Crystal & Space group & Case & Method & Remark & Result \\
\hline
Nb15CrNi8O48 & P1, No. 1 & - & r2SCANh & - & calculated band gap with SOC 1.99 eV; mass per unit volume 5.64 g/cc; decomposition energy (negative if stable) 13 meV atom⁻¹ \\
Al2NbTi & Amm2, No. 38 & - & r²SCAN & - & mean atomic volume 16.6 Å³ per atom \\
WTa2SiTe6 & Pnma, No. 62 & - & r2SCAN+rVV10 & - & mass per unit volume 8.65 g/cc; decomposition energy (negative if stable) 14 meV atom⁻¹; atomisation energy per atom 4.83 eV/atom \\
NdLa3Si4O5N6 & P2_13, No. 198 & - & r²SCAN & 4f moments left out & total magnetic moment per atom 0.00 μ_B/atom \\
CuPt2Rh (0001) surface & R-3m, No. 166 & slab: large & r²SCAN & - & E_ad of H using r²SCAN -0.36 eV; OOH adsorption energy using the regularized-restored SCAN (r²SCAN) functional 4.32 eV; ΔE(H*) − ΔE(OOH*) computed with r2SCAN -4.68 eV \\
Hf2GeTe2 & P-3c1 & - & r2SCAN+rVV10 & - & E_f -0.86 eV/atom \\
GaHf (111) surface & Cmcm, No. 63 & - & r²SCAN & - & specific surface energy 1.73 J m⁻² \\
V3Ga2C2 & P63/mmc & (0001) surface & the study of adsorption in HSE06+D4 (starting from r2SCAN's structures) & - & ΔE_ads(CO) at the HSE06-D4 level -0.78 eV \\